Computed values

- α-Al2O3, V(O)-C(O), charge -1, spin 1/2, about C1 symmetry, nucleus: O with 4 Al at 1.86 to 1.97 Å, 1.86 Å from the atom with the most spin: r2SCAN on HSE06 geometries ¹⁷O C_Q 2.19 MHz, local spin population from Voronoi analysis 0.027 electrons
- low quartz (SiO2), H(i)-V(Si), charge 0, spin 1/2, about C1 symmetry, nucleus: O with 1 O at 1.33 Å and 1 Si at 1.71 Å, part of the defect, 1.33 Å from the atom with the most spin: r2SCAN on HSE06 geometries ¹⁷O C_Q -12.8 MHz, local spin population from Voronoi analysis 0.271 electrons
- HfZrO4 (space group Pc), Ti on Hf's site, polar orthorhombic phase, Hf and Zr in alternate (001) planes, charge +2, spin 1, about C1 symmetry, nucleus: O with 1 Ti at 2.08 Å, 1 Hf at 2.14 Å, 1 O at 2.24 Å and 1 Zr at 2.34 Å, 2.59 Å from the atom with the most spin: r2SCAN on HSE06 geometries (remark: a lower, rearranged state exists) ¹⁷O C_Q -6.10 MHz, local spin population from Voronoi analysis 0.519 electrons
- C-type Y2O3, V(Y) center, charge 0, spin 1/2, on the Y site with 6 O at a mean 2.28 Å, about C2 symmetry, nucleus: O with 1 O at 1.32 Å and 2 Y at 2.57 to 2.61 Å, with the most spin, mean of 2 alike: r2SCAN on HSE06 geometries (remark: the sign means little, as η is near 1) ¹⁷O C_Q 14.7 MHz
- hafnon (HfSiO4), V(Hf) center, charge -3, spin 1/2, about Cs symmetry, nucleus: O with 1 Si at 1.63 Å and 2 Hf at 2.11 to 2.31 Å, 2.84 Å from the atom with the most spin, mean of 2 alike: r2SCAN on HSE06 geometries (remark: this charge is never the stable one) ¹⁷O C_Q 2.79 MHz, local spin population from Voronoi analysis 0.023 electrons
- rutile TiO2 (space group P42/mnm), vacancy of O, charge +1, spin 1/2, about Cs symmetry, nucleus: O with 3 Ti at 1.87 to 2.00 Å, 2.0 Å from the atom with the most spin: HSE06 hybrid DFT (remark: the defect's images may have set the spin's place; its structure isn't quite that of the measured centre; the sign means little, as η is near 1) ¹⁷O C_Q -1.30 MHz, η_Q 0.98
- tetragonal SrTiO3 (space group I4/mcm), Mg on Ti's site, charge -1, spin 1/2, about C1 symmetry, nucleus: O with 2 Ti at 1.90 to 2.06 Å and 4 Sr at 2.75 to 2.79 Å, 5.18 Å from the atom with the most spin: PBEsol on HSE06 geometries (remark: this charge is never the stable one; some of the distortion may be the host's own; the sign means little, as η is near 1) ¹⁷O C_Q -1.37 MHz
- monoclinic HfO2, In(Hf) center, charge +1, spin 1, about C1 symmetry, nucleus: O with 2 Hf at 2.14 to 2.29 Å and 1 In at 2.21 Å, with the most spin: r2SCAN on HSE06 geometries (remark: a lower, rearranged state exists) ¹⁷O C_Q -11.0 MHz, local spin population from Voronoi analysis 0.701 electrons
- InGaZnO4 (space group P2/m), V(In)-W(In), Ga and Zn ordered in rows, charge +2, spin 1, on the In site with 6 O at a mean 2.19 Å and the In site with 6 O at a mean 2.19 Å, about C2 symmetry, nucleus: O with 2 Ga at 1.87 to 2.20 Å and 2 Zn at 1.97 Å, 2.94 Å from the atom with the most spin, mean of 2 alike: HSE06 hybrid DFT (remark: the sign means little, as η is near 1) ¹⁷O C_Q 2.52 MHz, η_Q 0.99
- wurtzite ZnO, Fe(Zn) center, charge +1, spin 5/2, about C3v symmetry, nucleus: O with 1 Fe at 1.90 Å and 3 Zn at 2.03 Å, 1.9 Å from the atom with the most spin, mean of 4 alike: r2SCAN on HSE06 geometries ¹⁷O C_Q -0.17 MHz, local spin population from Voronoi analysis 0.193 electrons
- sinoite (Si2N2O), C(N)-C(N), charge +1, spin 1/2, about C1 symmetry, nucleus: O with 2 Si at 1.59 to 1.63 Å, 2.77 Å from the atom with the most spin: r2SCAN on HSE06 geometries (remark: this charge is never the stable one) ¹⁷O C_Q -4.60 MHz, local spin population from Voronoi analysis 0.028 electrons
- periclase (MgO), N(O) center, charge +1, spin 1, about D3d symmetry, nucleus: O with 6 Mg at 2.10 to 2.15 Å, 2.92 Å from the atom with the most spin, mean of 6 alike: r2SCAN on HSE06 geometries ¹⁷O C_Q -1.18 MHz, local spin population from Voronoi analysis 0.062 electrons